Within r²SCAN, Sc2PdZn3 (Fmmm) is found to have a calculated density of 6.40 g cm⁻³.